transition-state theory with Eckart tunneling on r²SCAN-D4//ωB97X-D3(BJ) gives the gas-phase abstraction Co(EtCp)2 + OH → Co(cyclo[C(CH2CH2)CHCHCHCH])(EtCp) + H2O (remark: not checked against measurements) a decadic logarithm of the reaction rate constant in cm³ per molecule per second at 100 °C in the high-pressure limit of -9.4, a decadic logarithm of the reaction rate constant in cm³ per molecule per second at 200 °C in the high-pressure limit of -9.9, a decadic logarithm of the reaction rate constant in cm³ per molecule per second at 300 °C in the high-pressure limit of -10.3 and a decadic logarithm of the reaction rate constant in cm³ per molecule per second at 400 °C in the high-pressure limit of -10.7.
ωB97X-D3(BJ) predicts that the product complex of the gas-phase ligand exchange MoH3Cl2 + SiH4 → MoH4Cl + SiH3Cl (doublet) has a Si–Cl distance (bond formed in the reaction) of 2.05 angstrom and a Mayer bond order of the Si–Cl bond formed in the reaction of 1.18.
r²SCAN molecular dynamics gives a recoil event initiated on the oxygen sublattice of InGaZnO$_{4}$ (layered Ga/Zn-ordered phase, b < a < c, coordinated to 2 Ga + 2 Zn, 182 atoms, T = 0 K, direction [-0.03 -1 -0.16] at 44° to the closest bond, passing 0.7 Å from the Ga atom 3.9 Å along the path) (remark: this method missed its lab check in oxides; may be off, as a trajectory didn't conserve energy well; may depend on the k-points and the cell's size; from the kinematics of one head-on collision with a free atom) a minimum hydrogen ion kinetic energy to reach the recoil threshold for any stable defect of 73.5 eV, a minimum helium ion kinetic energy to reach the recoil threshold for any stable defect of 25.6 eV, a minimum boron ion kinetic energy to reach the recoil threshold for any stable defect of 17.0 eV, a minimum fluorine ion kinetic energy to reach the recoil threshold for any stable defect of 16.5 eV, a minimum argon ion kinetic energy to reach the recoil threshold for any stable defect of 20.1 eV and a minimum arsenic ion kinetic energy to reach the recoil threshold for any stable defect of 28.3 eV.
DFT (r2SCAN) predicts that a silicon self-interstitial in zincblende SiC (3C, q = 0, C_2v) has a d$_{min}$(Si–C) at the defect of 1.770 angstrom and a net spin magnetic moment of 0 μB.
hybrid DFT (HSE06) predicts that an osmium-on-magnesium substitution in rocksalt MgO (total spin moment of 1 μB in the +1 charge state and 0 μB in the 0 charge state) has a (+1/0) donor level above the valence band of 3.54 eV and a (+1/0) donor level below the conduction band of 2.99 eV.
ωB97M-V/SMD//B3LYP-D4 predicts that the attack of H$_{3}$PO$_{4}$(aq) that breaks the Si–N bond of SiF$_{3}$-NHSiH$_{3}$ (a cluster representing silicon nitride) (3 extra explicit H2O, [etchant] = 1 M, associative pathway) (remark: this method missed its lab check) has a relative free energy ΔG of the adduct IM1 at 25 °C (separated reactants taken as zero) of 11.0 kJ mol⁻¹.
DD-r²SCAN predicts that a zinc-on-boron substitution in c-BAs (ground-state configuration in each charge state) (remark: not checked against measurements) has a principal value of the isotropic elastic dipole tensor, P, for q = -1 and E$_{F}$ = E$_{VBM}$ (positive = expansive) of 12.9 eV.
ωB97M-V//ωB97X-D3(BJ) predicts that the reactant complex of the gas-phase ligand exchange Nb(CH3)3Cl2 + Zn(C2H5)2 → Nb(C2H5)(CH3)2Cl2 + Zn(C2H5)(CH3) (singlet) (remark: not checked against measurements) has a 298 K enthalpy referenced to the isolated reactants of -22.2 kJ mol⁻¹.
hybrid DFT (HSE06) predicts that a Si dangling bond (backed by three C) with N in place of the Si near the interface of SiO2 on 4H-SiC(11-20) (0.8 Å into the 4H-SiC from interface 2) (remark: one site in one model; shallow levels aren't counted) has an equilibrium charge state for E$_{F}$ = E$_{VBM}$ of 4H-SiC of 1 e and a stable charge state at the CBM of 4H-SiC of 0.00 e.
r²SCAN+rVV10 gives a (001) superlattice of perovskite SrZrO3 and BaZrO3 (1 and 1 cation planes in turn, stress-free, space group P21/m) (remark: not checked against measurements; its symmetry isn't settled) a fraction of O character at the top of the valence band of 0.96, a Zr-projected weight of the conduction band edge of 0.86, an O-projected weight of the conduction band edge of 0.06 and a Sr-projected weight of the conduction band edge of 0.05.
hybrid DFT (HSE06) predicts that a silicon-on-aluminum substitution adjacent to a zinc-on-aluminum substitution in alpha-Al$_{2}$O$_{3}$ (R-3c) (charge -1, spin 1/2, about C1 symmetry, nucleus: O with 3 Al at 1.80 to 1.92 Å, 2.32 Å from the atom with the most spin) (remark: this charge is never the stable one) has a ¹⁷O isotropic hyperfine coupling constant of -95.1 MHz, an A$_{dip}$(¹⁷O) (A∥ = A$_{iso}$ + 2A_dip) of -11.2 MHz, a quadrupolar coupling constant χ of oxygen-17 of 2.61 MHz, a quadrupole asymmetry parameter of 0.70, an integrated spin magnetization in the atom's Voronoi volume of 0.082 electrons and a s-projected spin magnetization within the atom's PAW sphere of 0.010 electrons.
DFT (r2SCAN) predicts that a platinum interstitial in ordered Ga$_{0.25}$Al$_{0.75}$P (P-43m) (chemically ordered alloy) has a Q$_{Bader}$(Pt), q = +2 of -1.03 e, a Q$_{Bader}$(Pt), q = +1 of -0.77 e and a Q$_{Bader}$(Pt), q = 0 of -0.99 e.